Calculated properties

At the LDA level, rhombohedral MnNiAs2O6 (space group No. 160) shows a calculated band gap of 0.32 eV.
At the PBEsol level, a two-dimensional crystal of ordered Al0.5Ga0.5Se0.5S0.5 shows a calculated band gap of 2.17 eV.
According to PBE, the (0 1 0) surface of orthorhombic yttrium scandium indium nitride (YScInN3) (space group No. 44) (7.1 Å film) has a calculated band gap of 1.19 eV.
At the PBEsol level, the (1 1 0) surface of orthorhombic Co-Pd-Ni compound CoPd2Ni (space group No. 25) (6.4 Å film) shows a calculated band gap of 0.00 eV.